Computed values

GaPO4 (I-4), +3.6% uniaxial strain along [110] by DFT-r2SCAN → average electron effective mass 0.55 m_e
Cs2LiBiBr6 (No. 225), +1% [111] uniaxial strain by GLLB-SC (remark: doubtful) → average electron effective mass 0.56 m_e
Bi2PbHfO6 (R-3), at 3 GPa by DFT-PBE → average electron effective mass 0.64 m_e
MgZnTi2O6 (No. 146) by DFT-PBE (remark: doubtful) → average electron effective mass 3.14 m_e
SiGe (No. 11), (001) plane strained biaxially by +1.2% by DFT-PBE → average electron effective mass 0.14 m_e
silver nitrite (AgNO2) (No. 44), +2.4% [100] uniaxial strain by r2SCAN+D4 → average electron effective mass 1.76 m_e
Rb3BrI2 (No. 164) by WC → average electron effective mass 0.34 m_e
InGaAlN3 (Cmc21), at 10 GPa by DFT-PBEsol → average electron effective mass 0.20 m_e
CdZnSc4O8 (No. 216) by RPBE → average electron effective mass 0.38 m_e
ZrSi2O6 (No. 21), (001) plane strained biaxially by +3.6% by DFT-r2SCAN → average electron effective mass 0.68 m_e
TiRuO3 (No. 161) by DFT-PBEsol → average electron effective mass 0.82 m_e
Sc5InN6 (C2/m), +2% biaxial strain in the (001) plane by DFT-PBEsol (remark: doubtful: the k-points may have missed a band edge, or a crossing of bands) → average electron effective mass 0.39 m_e
rock salt barium sulfide, (001) plane strained biaxially by +1% by DFT-PBE (remark: doubtful) → average electron effective mass 0.45 m_e
YScAl2N4 (R-3m) by DFT-PBEsol (remark: doubtful: the gap is so narrow that the bands may be inverted) → average electron effective mass 0.30 m_e
HfSi5N8 (No. 166), fixed GeSi5N8 cell by DFT-r2SCAN → average electron effective mass 0.46 m_e
Cs2BiSbO4 (No. 5) by DFT-PBE → average electron effective mass 0.90 m_e